First-principles data

diamond cubic Si in Fd3̄m, gallium–tellurium complex (GaSi–TeSi), charge 0, spin 1/2, about C3v symmetry, nucleus: Si with 4 Si at 2.35 to 2.36 Å, 5.77 Å from the atom with the most spin, mean of 6 alike by DD-PBE0 on HSE06 geometries (remark: the cell is far too small for this state; sensitive to the k-mesh) → integrated spin magnetization in the atom's Voronoi volume 0.006 electrons
zinc-blende Si₀.₅Ge₀.₅ in F4̄3m, vanadium interstitial, an ordered alloy, charge 0, spin 1/2, about C3v symmetry, nucleus: Si with 4 Ge at 2.40 Å, 8.21 Å from the atom with the most spin, mean of 6 alike by DD-PBE0 on HSE06 geometries (remark: the ground state is unsure) → integrated spin magnetization in the atom's Voronoi volume -0.002 electrons
monoclinic ZrO2 in P21/c, Ti on Zr's site next to a vacancy of O, charge 0, spin 1, on the O site with 3 Zr at a mean 2.09 Å, about C1 symmetry, nucleus: Zr with 6 O at 2.03 to 2.26 Å, 3.39 Å from the atom with the most spin by PBEsol on HSE06 geometries → integrated spin magnetization in the atom's Voronoi volume 0.186 electrons
α-quartz SiO₂, tin–zirconium complex (SnSi–ZrSi), charge +1, spin 1/2, about C1 symmetry, nucleus: Si with 4 O at 1.60 to 1.61 Å, 3.38 Å from the atom with the most spin by DFT-HSE06 → integrated spin magnetization in the atom's Voronoi volume 0.000 electrons
4H-SiC, silicon–titanium complex (SiC–TiSi), 4H polytype, charge +3, spin 1/2, on the quasi-cubic site of C and the quasi-cubic site of Si, about Cs symmetry, nucleus: Si with 3 C at 1.87 to 1.91 Å, 2.65 Å from the atom with the most spin, mean of 2 alike by DFT-HSE06 (remark: the ground state is unsure) → integrated spin magnetization in the atom's Voronoi volume 0.103 electrons, site-projected net spin of s character (PAW sphere) 0.005 electrons, PAW-sphere p spin population of the atom 0.036 electrons, d contribution to the site's PAW-sphere spin magnetisation 0.006 electrons
HfO₂ in Pca2₁, magnesium–silicon complex (MgHf–SiHf), charge -1, spin 1/2, about C1 symmetry, nucleus: Hf with 7 O at 2.05 to 2.32 Å, 3.45 Å from the atom with the most spin by r²SCAN on HSE06 geometries (remark: this charge is never the stable one; the electron may be partly the host's own) → integrated spin magnetization in the atom's Voronoi volume -0.002 electrons
zinc-blende GaAs in F4̄3m, arsenic–gallium complex (AsGa–GaAs), charge +1, spin 1/2, about Cs symmetry, nucleus: Ga with 3 Ga at 2.39 to 2.49 Å and 1 As at 2.52 Å, part of the defect and with the most spin by PBEsol on HSE06 geometries (remark: probably depends on the cell's size; sensitive to the k-mesh) → integrated spin magnetization in the atom's Voronoi volume 0.166 electrons
ordered Hf₀.₅Zr₀.₅O₂ in Pc, tungsten–vacancy complex (WHf–VO), polar orthorhombic phase, Hf and Zr in alternate (001) planes, charge +1, spin 1/2, on the O site with 2 Hf and 2 Zr at a mean 2.19 Å, about C1 symmetry, nucleus: W with 6 O at 1.94 to 2.16 Å, part of the defect and with the most spin by r²SCAN on HSE06 geometries → integrated spin magnetization in the atom's Voronoi volume 0.782 electrons
diamond (C), substitutional niobium atom (NbC), charge 0, spin 1/2, about D2d symmetry, nucleus: C with 4 C at 1.52 to 1.55 Å, 3.95 Å from the atom with the most spin, mean of 8 alike by r²SCAN on HSE06 geometries → integrated spin magnetization in the atom's Voronoi volume 0.003 electrons
3C-GaP, tellurium–vacancy complex (TeP–VGa), charge -1, spin 1/2, about Cs symmetry, nucleus: P with 4 Ga at 2.36 to 2.38 Å, 3.79 Å from the atom with the most spin, mean of 2 alike by DFT-HSE06 → integrated spin magnetization in the atom's Voronoi volume 0.044 electrons, site-projected net spin of s character (PAW sphere) 0.002 electrons, PAW-sphere p spin population of the atom 0.027 electrons
A-La₂O₃, germanium–germanium complex (GeLa–GeLa), charge -1, spin 1/2, about C1 symmetry, nucleus: La with 7 O at 2.30 to 2.93 Å, 3.82 Å from the atom with the most spin by DFT-HSE06 (remark: this charge is never the stable one) → integrated spin magnetization in the atom's Voronoi volume 0.007 electrons, site-projected net spin of s character (PAW sphere) 0.001 electrons, PAW-sphere p spin population of the atom 0.001 electrons, d contribution to the site's PAW-sphere spin magnetisation 0.003 electrons, f component of the site's PAW-sphere spin magnetisation 0.001 electrons
α-Ge, carbon–sulfur complex (CGe–SGe), at the measured lattice, charge +1, spin 1/2, about C3v symmetry, nucleus: Ge with 4 Ge at 2.45 Å, 7.49 Å from the atom with the most spin, mean of 3 alike by DD-PBE0 on HSE06 geometries → integrated spin magnetization in the atom's Voronoi volume 0.007 electrons